Simulation summary

CaB$_{2}$O$_{4}$ (No. 60); r2SCAN, Reuss's bound at 300 K; bulk modulus in the Reuss approximation at T = 300 K from the r2SCAN meta-GGA 68.1 GPa
LiIn$_{3}$AlGeSb$_{3}$ (No. 8), gap: G0W0, wavelength: 365, period: 100, width: 30, height: 150; r2SCAN with the gap of G0W0@r2SCAN, with independent particles; index of refraction of the film at 365 nm 4.08; thin-film extinction coefficient (k) at λ = 365 nm 2.50
TaWO$_{4}$ (No. 65); r2SCAN+U; calculated minimum direct band gap 0.87 eV
TiGeO4 (Cmmm), temperature: 300; r2SCAN+rVV10; c-axis κ$_{lat}$ at 300 K from first-principles Boltzmann transport (r²SCAN) 31.36 W/(m·K)
Li$_{3}$UO$_{3}$N (No. 194); r²SCAN; total magnetic moment per atom 0.00 μB/atom
Ac$_{3}$Au$_{3}$As$_{4}$ (No. 220); r2SCAN, quasi-harmonic to first order; mean linear thermal expansion coefficient at 300 K from r2SCAN 16.9 10⁻⁶/K; average linear thermal expansion coefficient from 300 to 1000 K calculated with r2SCAN 17.1 10⁻⁶/K; average Grüneisen parameter at 300 K (r2SCAN) 2.46; thermal pressure coefficient αK_T at 300 K calculated with r²SCAN 3.88 MPa/K
Ca$_{2}$InSb$_{13}$ (No. 225); r2SCAN+rVV10; total magnetic moment per atom 0.00 μB/atom
GdNbO4 (C2/c); r²SCAN; absolute ratio of negative- to positive-Grüneisen mode contributions to thermal expansion at 300 K, calculated with r²SCAN 0.00 %; α$_{V}$/3 at 300 K (r2SCAN, full QHA) 11.5 10⁻⁶/K